{"compound": "Al₅Sb₃Te₃", "space_group": "No. 25", "system": "p-type conduction", "method": "HSE06 + spin-orbit coupling", "thermoelectric power at 900 K and a carrier density of 1e+18 cm⁻³ [μV/K]": 614, "thermoelectric power at 900 K and a carrier density of 1e+19 cm⁻³ [μV/K]": 417, "thermoelectric power at 900 K and a carrier density of 1e+20 cm⁻³ [μV/K]": 222, "thermoelectric power at 900 K and a carrier density of 1e+21 cm⁻³ [μV/K]": 64}
{"compound": "aluminum tin telluride Al₂SnTe", "space_group": "No. 122", "method": "r2SCAN and r2SCAN+rVV10", "ε_∞": 11.4, "ionic permittivity": 2.02, "refractive index": 3.37, "optical birefringence": 0.042, "sub-bandgap reflectance": 0.295, "electronic part of the polarisability (α_el) [Å³ per formula unit]": 22.2}